Simulation summary

Q: What does DD-PBE0 on HSE06 geometries give for magnesium at the gallium position paired with manganese at the gallium position in wurtzite gallium nitride (charge 0, spin 3/2, about Cs symmetry, nucleus: Ga with 4 N at 1.94 to 1.98 Å, 3.18 Å from the atom with the most spin, mean of 2 alike)?
A: The quadrupole coupling eQVzz/h of ⁶⁹Ga is 11.7 MHz and the net spin on the atom (in its Voronoi cell) is 0.012 electrons.

Q: What does DD-PBE0 on HSE06 geometries give for nitrogen at the oxygen position paired with tin at the gallium position in β-gallium oxide (charge +1, spin 1/2, on the Ga site with 6 O at a mean 2.00 Å and the O site with 3 Ga at a mean 1.87 Å, about Cs symmetry, nucleus: Ga with 6 O at 1.93 to 2.09 Å, 3.42 Å from the atom with the most spin)?
A: The quadrupole coupling eQVzz/h of ⁶⁹Ga is 9.78 MHz and the net spin on the atom (in its Voronoi cell) is -0.001 electrons.